Calculated properties

tetragonal RbAlO2 (I-42d) by DFT (r2SCAN) -> hole mass (harmonic mean over directions) 1.835 m_e
trigonal Ga6P3As2Sb (P3m1) by PET-MAD-S 1.6 (machine-learned potential) (remark: without LO-TO splitting) -> top optical phonon 373 cm⁻¹
rhombohedral CaZnBr2 (R-3m) by DFT (r2SCAN) -> density 2.951 g/cm³, mean distance to the nearest neighbour 3.195 Å, lattice constant a 4.211 Å, mean distance from the Zn site to its 12 nearest neighbours 4.148 Å
monoclinic K2HSCl (P21/m) by revTPSS -> calculated smallest direct gap 3.961 eV
IrPtSn4 (P4/mmm) by PET-OMat-S (machine-learned potential) -> lowest optical phonon at the zone centre (negative if imaginary) 73.70 cm⁻¹
tetragonal CaNiRuGe2 (I-4m2) by hybrid DFT (HSE06) -> density of states within about 0.2 eV of the Fermi level 0.242 states/eV per atom
orthorhombic YNi2Ge2 (Fmmm) by PBEsol+DMFT -> calculated band gap 0.00 eV
trigonal HfNb3Mo2N6 (P3m1) by PET-OMAD-S (machine-learned potential) -> elastic constant C44 162.9 GPa, Poisson's ratio (Hill average) 0.286, longitudinal speed of sound in a polycrystal 7.137 km/s, transverse speed of sound in a polycrystal 3.909 km/s, elastic Debye temperature 595.2 K
ZnPt2In (Pmm2) by BEEF-vdW -> volume 16.9 Å³ per atom
tetragonal Mg2GeO4 (I-42m) by DFT (r2SCAN) (remark: doubtful) -> hole mass (harmonic mean over directions) 4.656 m_e
triclinic P2S3 (P-1) by rVV10 -> volume 23.4 Å³ per atom
hexagonal Ti5AlC2 (P-6m2), in the Zr5AlC2 lattice by HSE12s -> density of states within about 0.2 eV of the Fermi level 0.531 states/eV per atom
trigonal MgCd2SSe2 (P3m1) by DFT (r2SCAN) -> lattice constant a 3.915 Å, lattice constant c 9.612 Å, density 5.716 g/cm³, mean distance to the nearest neighbour 2.744 Å
rock-salt LaO (Fm-3m), -3% biaxial strain in the (001) plane by DFT-PBEsol -> resistivity at 300 K 13.0 μΩ cm [experiment: unstrained LaO (NaCl type, Fm-3m): resistivity = 270 μΩ cm (300 K)]
rhombohedral Ga3AlP3N (R3m) by PET-OMat-S (machine-learned potential) (remark: without LO-TO splitting) -> top optical phonon 557 cm⁻¹
IrRu (I41/amd) by DFT (r2SCAN) -> density of states within about 0.2 eV of the Fermi level 0.899 states/eV per atom, mean Fermi velocity 6.654 10⁵ m/s, Drude plasma energy (mean over directions) 9.830 eV, Drude plasma energy (in the basal plane) 9.998 eV, Drude plasma energy (along c) 9.484 eV, resistivity times mean free path, ρλ (mean over directions) 4.060 10⁻¹⁶ Ω m²